Mo(110) slab with a p(2×1) array of O adatoms in threefold-coordinated hollows (½ monolayer), surface O atom (bonded to 3 Mo, and to Al of the adsorbate; 0.2 Å above the adsorbate-free surface's top heavy atom; one of 2 alike) beside reacted AlMe2Cl (split into CH3AlCl (on Mo and O) and CH3 (on Mo)), surface coverage 0.89 nm⁻² / r²SCAN+rVV10 (remark: other products may be lower) / d_min(O–Mo): 2.07 Å / largest bond length d(O–Mo): 2.30 Å / r(O_surf–Al_ads): 1.81 Å